Calculated properties

formula  symmetry  theory  ΔH_f [eV per atom]
SnV3Br8  R-3m  r²SCAN+U+rVV10  -1.1